Calculated properties

rock-salt indium(III) arsenide, S incorporated on the As sublattice (SAs), 1-in-16 replacement by DFT (LDA) (remark: doubtful) → density of states within about 0.4 eV of the Fermi level 0.500 states/eV per atom
Cd8S4SeTe3 in Cm, Ag incorporated on the Cd sublattice (AgCd) (site 4 of 8), Ag doping level: 12.5% by DFT-r2SCAN → lattice constant a 16.23 Å, lattice constant b 4.229 Å, lattice constant c 15.15 Å, mean distance from the doped site to its 4 nearest neighbours 2.640 Å, change in volume per atom -1.595 %
iron trigallide (FeGa3) in P4_2/mnm, Nb incorporated on the Fe sublattice (NbFe), 1-in-8 replacement by DFT-PBEsol (remark: doubtful: the moment doesn't fit the electron count, so bands are partly filled on this k-mesh) → net spin moment of the cell 0.631 μB, largest spin moment on one atom 0.300 μB
ordered W0.5Mo1.5N in P-4m2, neutral vacant Mo site (VMo) (site 2 of 3), supercell of 24 atoms by rev-vdW-DF2 → density of states within about 0.4 eV of the Fermi level 0.545 states/eV per atom
gallia (Ga2O3) in Pbcn, (1 0 0) surface, d_slab = 7.4 Å by GW (G0W0@r²SCAN) → theoretical band gap 5.10 eV [lab value: bulk Ga2O3 (β, C2/m): optical gap 4.7 eV (single crystal, (100) face, UV transmission)]
AlPt6Ba2P(11-20) slab in R-3m, d_slab = 6.5 Å by WC → density of states within about 0.2 eV of the Fermi level 0.644 states/eV per atom
nickel dioxide (NiO2) in P6_3mc, two-dimensional (2D) nanosheet, 1 monolayer by r²SCAN+rVV10 → mean electron mass 0.98 electron masses
Al3Fe4Mn(1 1 0) slab in P4/mmm, d_slab = 9.9 Å by DFT-PBEsol → surface energy 2.47 J/m²
YScPd in P31m, Zn substituting for Sc, 1 in 9 by DFT-HSE06 → substitution energy -0.23 eV
Ti5Ge in Cmmm by r²SCAN+SOC (remark: doubtful: it includes the strain energy of another functional's geometry) → energy of formation -0.28 eV per atom
TaTlF6 in R-3, Zn incorporated on the Tl sublattice (ZnTl), 1-in-4 replacement by DFT-PBEsol → net spin moment of the cell 1 μB, largest spin moment on one atom 0.454 μB
strontium metasilicate (SrSiO3) in Pna2_1, (0 1 0) surface, d_slab = 22.5 Å by DFT-HSE06 → electron affinity 1.16 eV
BaTe in Pm-3m by DD-RSH-CAM → theoretical widest gap near the Fermi level 1.644 eV, theoretical gap between filled and empty levels 1.644 eV
Al6Ge5 in R-3c, Cr incorporated on the Al sublattice (CrAl), 1-in-24 replacement by DFT-r2SCAN → lattice constant a 11.46 Å, lattice constant c 11.66 Å, mean distance from the doped site to its 5 nearest neighbours 2.692 Å, change in volume per atom -0.221 %
PdRh4Ta5(1 0 1) slab in P4/mmm, d_slab = 11.2 Å by DFT-HSE06 (remark: doubtful: it includes the strain energy of another functional's geometry) → surface energy 2.75 J/m²
Cu2CdGeSSe3 in Cm, (010) surface, 8.0 Å film by r²SCAN+D3(BJ) → electron affinity 4.17 eV
Y2AsSb in P63/mmc, (11-20) surface, 4.2 Å film by DFT-HSE06 → theoretical smallest direct gap 1.472 eV
rhombohedral barium bismuthate(11-20) slab, d_slab = 6.2 Å by DFT-HSE06 → ionization potential 5.87 eV
HfSn2Se6 in P-31m, sheet, 1 layer by HSE12s → theoretical band gap 1.17 eV
SrAgVTe3 in P21/m by DFT-PBEsol → volume 26.0 Å³ per atom
ordered Si0.5Ge0.5 in Cmc2_1, Sb incorporated on the Ge sublattice (SbGe) (next to 3 Ge and 1 Si), 1-in-18 replacement by PET-MAD-S 1.6 (machine-learned potential) → substitution energy 0.45 eV
CrMo2W2C5 in Amm2, B incorporated on the C sublattice (BC) (site 4 of 5), 1-in-25 replacement by DFT-r2SCAN → substitution energy 0.88 eV
CuMn4O8(1 0 0) slab in C2/m, d_slab = 7.6 Å by DFT-PBEsol → mean distance to the nearest neighbour 1.840 Å, distance between the film's outermost nuclei 6.602 Å, shortest distance between two atoms 1.791 Å
alpha-CaB2H8 in Fddd by evGW@r²SCAN → theoretical widest gap near the Fermi level 9.519 eV, theoretical gap between filled and empty levels 9.519 eV